Computed values

cementite-type Pd3P, (011) facet | r2SCAN | surface energy 1.32 J/m2